Task: estimate the GGA-PBE result for ScIn$_{2}$GaO$_{6}$ (R3).
Answer: a-axis lattice constant 5.384 angstrom, c 14.36 angstrom, calculated density 6.088 g/cm³ and average nearest-neighbour interatomic distance 2.045 angstrom

Q: What does GGA-PBE give for HfZrCN (P$\bar{6}$m2) (biaxially strained by -2% in the (0001) plane)?
A: The a-axis lattice constant is 3.158 angstrom, the c is 11.13 angstrom, the calculated density is 10.22 g/cm³, the average nearest-neighbour interatomic distance is 2.267 angstrom, the minimum first-shell distance around C is 2.246 angstrom and the maximum first-shell bond length around carbon is 2.320 angstrom.

Task: estimate the GGA-PBE result for Ho$_{2}$Co$_{4}$Cu$_{2}$P$_{5}$ (I4/mmm).
Answer: a-axis lattice constant 3.739 angstrom and c 25.88 angstrom

Task: estimate the PBE+U result for NaCoW2O8 (P2/c).
Answer: a-axis lattice constant 10.00 angstrom, unit-cell parameter b 5.761 angstrom, c 5.092 angstrom and β angle of the conventional unit cell 90.90 deg